Calculated properties

hydroxylated m-HfO$_{2}$(-111) with singly coordinated and bridging OH at 2.3 and 2.3 per nm² respectively, after HCl adsorption of 6.1 per nm², reaction HCl(g) → HCl(surface, split or whole), 1.31 nm² slab cell / rev-vdW-DF2//r²SCAN+rVV10 (remark: not checked against measurements) / mean ΔE$_{rxn}$ from zero up to this coverage: -1.17 eV / ΔE$_{r}$ averaged over the coverage interval starting at 4.6 nm⁻² and ending at this coverage: -0.43 eV
initially bare Al(111), after adsorbing 4.8 F per nm², reaction HF(g) → F(surface) + 1/2 H2(g), 0.83 nm² cell / RPBE//r²SCAN+rVV10 (remark: r2SCAN+rVV10 missed its lab check; a rebuilt layer, which a real surface needn't reach) / mean ΔE$_{rxn}$ from zero up to this coverage: -1.37 eV
Cu(110) slab, initially bare, with F surface coverage of 1.4 atoms per square nanometre, reaction HF(g) → F(surface) + 1/2 H2(g), 0.72 nm² slab cell / r²SCAN+rVV10 (remark: this method missed its lab check) / mean ΔE$_{rxn}$ from zero up to this coverage: -0.66 eV
silicon (111), monolayer hydrogen-terminated (one H per top Si atom), after 5.2 H per nm² are replaced by chlorine, reaction H(surface) + HCl(g) → Cl(surface) + H2(g), 1.15 nm² slab cell / r²SCAN+rVV10 (remark: this method missed its lab check on metals) / mean ΔE$_{rxn}$ from zero up to this coverage: -0.84 eV / ΔE$_{r}$ averaged over the coverage interval starting at 2.6 nm⁻² and ending at this coverage: -0.81 eV
β-Si$_{3}$N$_{4}$(0001) (initially 6.0 F/nm² + 6.0 NH/nm²) after 0.7 (N → 3 F) exchanges per nm², reaction N(surface) + 3 HF(g) → 3 F(surface) + NH3(g), 1.50 nm² slab cell / RPBE//r²SCAN+rVV10 (remark: not checked against measurements; a rebuilt layer, which a real surface needn't reach) / mean ΔE$_{rxn}$ from zero up to this coverage: -2.11 eV